DFT results

crystal; space group; case; functional; remark; result
LaCe2Sn3Bi6; C2/m; +3% uniaxial strain along [010], other dimensions held; HSE; -; theoretical energy gap 0.00 eV
SnGeSi4; P-3m1, no. 164; -; SevenNet-l3i5 (machine-learned potential); -; compression modulus 73 GPa
PdS2O5; C2/c; +2.4% biaxial strain in the (010) plane, other dimensions held; PBEsol+DMFT; -; theoretical energy gap 0.96 eV
VAl8; I4/mmm, no. 139; -; TASK; -; net magnetic moment μ 0.28 μB per atom
CuPTe3; P42/mnm; -1.5% biaxial strain in the (001) plane; GGA-PBEsol; -; cell volume per atom 26.0 A^3/atom
RbY2TlSe4; P-6m2; -1% biaxial strain in the (11-20) plane; GGA-PBEsol; -; theoretical minimum direct band gap 2.348 eV
Mg4Hf4Cu3AgCd4; P-43m, no. 215; -; GGA-PBEsol; doubtful; D(E) averaged from about 0.4 eV below to about 0.4 eV above EF 0.388 states/eV per atom
ordered Cu2Zn0.5Cd0.5SiS2Se2; P1, no. 1; uniaxial [010] strain of +0.5%; HSE; -; theoretical minimum direct band gap 1.982 eV
LaCN2Cl; P2_1/m, no. 11; -; GGA-PBEsol; -; εs 13.9
C14H12Ag2F6N4O4; P-1; -; optPBE-vdW; doubtful; CBM effective mass 4.46 m_0
Ti3MoAl2; Cmmm; -3% biaxial strain in the (100) plane; EAM (force field); -; "energy relative to the unstrained structure 18.79 meV atom⁻¹; average in-plane stress (tensile positive) -6.039 GPa"
Sb4Te3; R-3m; -2.25% biaxial strain in the (0001) plane; r2SCAN+D3(BJ); -; theoretical energy gap 0.00 eV
PbCO3; Pmmn, no. 59; -; DFT-LDA; -; CBM effective mass 1.36 m_0
Mn2CrTiS6; R3, no. 146; -; GGA-PBEsol; not the ground state; "D(E) averaged from about 0.2 eV below to about 0.2 eV above EF 0.608 states/eV per atom; spin polarization around the Fermi energy -50.27 %; max. atomic spin moment ms 2.230 μ_B"
C12H10N2Te2; P1, no. 1; at 4.5 gigapascals; PET-OMAD-S+D3(BJ) (machine-learned potential); -; lowest optical-branch frequency at the BZ center (negative for an imaginary mode) 62.84 cm-1
CaMgZnSi2; I-4m2, no. 119; in the unit cell of CaAgZnSi2; MACE-MPA-0 (machine-learned potential); -; compression modulus 72 GPa